Q: What does r2SCAN meta-GGA give for neutral antisite Ge on the Cu sublattice in stannite CdCu2GeSe4 (I-42m) (relative to the pure elements, supercell of 32 atoms)?
A: The formation energy is 2.32 eV.

Task: estimate the DFT (PBEsol) result for Cr substituting for Ir in IrO2 (P42/mnm) (1 in 8).
Answer: lattice parameter along the a axis 4.477 Å, unit cell dimension c 3.133 Å, mean distance between the dopant and its 6 nearest neighbours 1.927 Å and lattice volume change on a per-atom basis -1.344 %

Q: What does optB88-vdW give for Bi replacing S in 2H-S2Ta (site fraction 1/16) (remark: doubtful: it includes the strain energy of another functional's geometry)?
A: The substitutional energy is 2.80 eV.

Q: What does DFT (PBE) give for AlIn4N2Sb3 (Cm)?
A: The average DOS within approximately ±0.4 eV of the Fermi level is 0.254 states/eV per atom.

Q: What does DFT-LDA give for the (11-20) face of PdSeTe (P3m1) (film 5.9 angstroms in thickness)?
A: The work function φ is 5.25 eV.

In the lab, O2Zr (tetragonal, P42/nmc) shows a smallest direct gap of 5.87 eV (film, nanostructure, 5 nm layers in Al2O3 nanolaminate, Al2O3 absorption subtracted, optical transmission and reflection).
Task: estimate the r2SCAN meta-GGA result for the (100) face of O2Zr (P4_2/nmc) (film 10.9 angstroms in thickness).
Answer: theoretical minimum direct energy gap 4.049 eV

Task: estimate the DFT (PBEsol) result for a two-dimensional (2D) nanosheet of Hf2S3Se4Sn2Te (remark: doubtful: it includes the strain energy of another functional's geometry).
Answer: ΔE_mix vs. isostructural 2D HfSnS2Se2 and 2D HfSnTe2Se2 3.083 meV per atom

Task: estimate the DFT-LDA result for the (11-20) surface of TaNbC2 (P-6m2) (7.5 Å film).
Answer: surface energy 2.93 J/m²